Simulation summary

BeZn2Te3 (P3m1) was studied in SCAN (remark: doubtful: it includes the strain energy of another functional's geometry), where its formation enthalpy equals -0.44 eV per atom.
SrMgAu5 (No. 119) was studied in r²SCAN+rVV10, where its N(E) within ~0.4 eV of EF equals 0.318 states/eV per atom.
The (110) surface of PdNiZnIn (No. 216) (4.3 Å thick) was studied in GAM, where its vacuum work function equals 4.21 eV.
A neutral Ti monovacancy in Ba3Ti2O6 (No. 139) (44-atom supercell, referenced to the pure elements) was studied in SevenNet-0 (machine-learned potential), where its formation enthalpy equals 0.35 eV.